We ran rev-vdW-DF2 on r2SCAN+rVV10 geometries on one N2 molecule in amorphous GeO2 (at one cell's bottleneck, in a ring of 7 Ge and 7 O atoms, centred 2.38 Å from the nearest atom of the undisturbed glass, closest contact N to O 2.70 Å) (remark: not checked against measurements; a learned potential made the glass) and found that its energy barrier for permeation from the gas phase to the highest saddle point on the most favourable path through the glass is 0.58 eV and its overall diffusion barrier along the optimal minimum-energy path (MEP) through the glass, referenced to the lowest-energy site is 0.83 eV. We ran r2SCAN meta-GGA on an excess nitrogen atom in a-Mo2C (in a single cell, highest saddle point of the easiest unbounded migration path, Mo neighbours at 1.95, 1.96, 2.03, 2.17 Å, ZPE-uncorrected) (remark: not checked against measurements; for H in metallic glasses such barriers are mostly above the measured ones; a learned potential made the glass) and found that its activation energy for permeation per atom relative to N2 gas is 1.05 eV and its activation energy for diffusion Qd is 2.18 eV. When a missing Hf atom in ordered Hf0.5Zr0.5O2 in Pc (overall spin moment 0 μB when the defect charge is 0, 1 μB when it is -1) is calculated with DD-r2SCAN (remark: the same atoms are lower as another defect; a lower electronic state was found; the carrier changes its orbital on the way; one vibration describes it poorly; from an extrapolated curve; such barriers missed their lab check, and real ones can be far lower), the classical electron capture barrier at charge 0 from the configuration coordinate diagram is 0.00 eV. When the gas-phase reaction Ru(C2H5)Cp(CO)2 + Si(NH2)(OSiH3)3 → Ru(NHSi(OSiH3)3)Cp(CO)2 + C2H6 (second reactant: a molecular model of an amino group on oxide; surface modeled: silicon oxynitride) is calculated with transition-state theory with Eckart tunneling on r2SCAN-D4//ωB97X-D3(BJ) (remark: not checked against measurements), the log10 of the high-pressure-limit rate constant (cm³ molecule⁻¹ s⁻¹) at 100 °C is -45.4, the log10 of the high-pressure-limit rate constant (cm³ molecule⁻¹ s⁻¹) at 200 °C is -39.5, the log10 of the high-pressure-limit rate constant (cm³ molecule⁻¹ s⁻¹) at 300 °C is -35.6 and the log10 of the high-pressure-limit rate constant (cm³ molecule⁻¹ s⁻¹) at 400 °C is -32.9. We ran optB88-vdW//rev-vdW-DF2 on the surface reaction Co(tmeda)Cl2(a) + Si(a) → Co(tmeda)Cl(a) + SiCl(a) on a Co(0001) slab (tmeda: tetramethylethylenediamine) (remark: this method puts whole depositions too far uphill; a bond is so stretched that an adsorbate may be little more than its pieces; a pose with a barely broken bond is lower) and found that its ΔE of reaction with adsorbates at infinite separation is 0.04 eV. We ran RPBE on a 3-atom Cu cluster on bare IrO2(110) (lowest form found, unreacted with the surface) (remark: the same calculation in r2SCAN+rVV10 missed its lab check; the thin slab distorts) and found that its E_form per atom (vs. bulk metal) is 0.41 eV and its mean adsorption energy per atom relative to free atoms (positive = exothermic) is 2.63 eV. When interstitial O near the interface of amorphous Al2O3 on amorphous In3GaZn2O8 (6.2 Å into the amorphous In3GaZn2O8 from interface 2, bonded to 1 In + 2 O at charge +2, bonded to 2 In + 1 Zn at charge -2) is calculated with HSE06 hybrid DFT (remark: one site in one model; a metastable level; this method missed its lab check; includes rebonding), the vertical trap level ET − EV(a-In3GaZn2O8) for charge +1 → 0 is 2.45 eV, the Franck-Condon shift in the final state of the +1 → 0 charge transition is 1.41 eV, the vertical trap level ET − EV(a-In3GaZn2O8) for charge 0 → +1 is -0.10 eV, the Franck-Condon shift in the final state of the 0 → +1 charge transition is 1.13 eV and the configuration coordinate displacement ΔQ for the +1/0 transition is 7.7 amu^½ Å. When Si-N bond scission by aqueous H2SO4 in Si(OH)3-NH2 (a model cluster for Si3N4) (associative mechanism, 3 additional explicit waters, preformed etchant complex at 1 mol/L) is calculated with PBE0-D3(BJ)/SMD//B3LYP-D4 (remark: this method missed its lab check), the ΔG(separated reactants → reactant complex) at 25 °C is -28.7 kJ mol⁻¹. When the complex formed by substitutional Ga on the Al site and substitutional Ga on the Al site in alpha-aluminum oxide in R-3c (charge +1, spin 1/2, about C1 symmetry, nucleus: Ga with 6 O at 1.87 to 2.15 Å, part of the defect, 2.15 Å from the atom with the most spin) is calculated with DD-PBE0 on HSE06 geometries (remark: the isotropic part lacks core polarization), the gallium-69 contact hyperfine constant is -17.2 MHz and the dipolar hyperfine coupling T(⁶⁹Ga) (A∥ = A_iso + 2T) is 0.32 MHz. When the reaction W-O + H2O → W-OH + H-O of one molecule with one W-O bond in WO3 with an amorphous structure (one bond selected for low E_product, r = 1.84 Å, θ(W–O–W) = 122°, nearest neighbors of attacked W: 4 O, of leaving O: 2 W) is calculated with PBE0-D3(BJ) on r2SCAN+rVV10 geometries (remark: a learned potential made the glass; its cells are open ones, with large voids), the calculated Eg(Γ) before the molecule arrives is 4.51 eV, the calculated Γ-point electronic gap of the cell in the initial state (molecule in place, not yet reacted) is 4.52 eV, the calculated Γ-point band gap of the cell at the transition state is 4.50 eV and the calculated zone-center band gap of the reacted supercell is 4.62 eV. We ran HSE06 ΔSCF on r2SCAN geometries on the complex formed by substitutional C on the As site and substitutional Si on the Ga site in zinc-blende gallium arsenide in F-43m (charge 0, atom: C with 1 Si at 1.90 Å and 3 Ga at 2.10 Å, part of the defect) (remark: such values missed their lab check; one k-point can split like atoms by about 0.3 eV) and found that its C 1s binding energy minus that of carbon substituting for arsenic in charge state -1 is 0.62 eV. When the adsorbed product of the step O-In(acac)2* + H2O → O-In(OH)(acac)* + Hacac (earlier: In(acac)3 binds at O-H and loses acac as Hacac) on amorphous InGaZnO4 with 6.9 OH per nm² (coverage 0.86 per nm²) is calculated with r2SCAN on r2SCAN+rVV10 geometries (remark: one small patch, and a learned potential made the glass; the surface is metastable, as it has a lower form; the product may have lower forms), the adsorbate-induced vacuum level shift relative to the adsorbate-free surface is 0.18 eV. When an O atom (bonded to 2 Ga and 1 Zn; 2.99 Å from the defect) at interstitial H (charge +1; as a hydroxyl; nearest metals Zn at 2.4 Å, Zn at 2.4 Å, Zn at 2.4 Å, Zn at 2.7 Å and Ga at 2.7 Å) in amorphous gallium zinc oxide with an atomic Ga:Zn ratio of 1:1 is calculated with HSE06 on r2SCAN geometries (remark: such values missed their lab check; a learned potential made the glass), the C_Q (e²qQ/h) of ¹⁷O is 3.29 MHz. We ran GGA-PBEsol on monoclinic ZrO2 (P21/c) alloyed with Y and Mo at 6.25% and 3.12% of the metal sites, respectively (fully relaxed, single Zr29Y2MoO64 SQS) and found that its average low-frequency dielectric constant at constant strain is 21.4, its smallest principal static relative permittivity, strain-clamped is 17.2, its intermediate principal static dielectric constant at constant strain is 22.3 and its largest principal static εr at constant strain is 24.7. We ran DFT-LDA on Zn-Sn co-doped wurtzite GaN with 25% Zn and 25% Sn on the cation sites (fully relaxed, single Ga24Zn12Sn12N48 SQS) (remark: the same calculation in HSE06 missed its lab check) and found that its calculated energy band gap (counting any defect levels) is 0.13 eV. We ran BEEF-vdW on rev-vdW-DF2 geometries on an ordered monolayer of the thiol C12H10S (R-SH → RS* + ½ H2, R = biphenyl-4-yl) on bare Ni(111) (3.21 molecules per nm², 1 per cell) (remark: not checked against measurements; uncertain by about 0.2 μB) and found that its adsorption-induced change in the spin magnetic moment of the ferromagnetic slab is -0.6 μB per molecule.